zinc(II) oxide [P6₃mc], copper incorporated on the zinc sublattice (site 1 of 2), x_Cu = 6.25% / r2SCAN meta-GGA / net spin moment of the cell: 0.999 μB / largest spin moment on one atom: 0.613 μB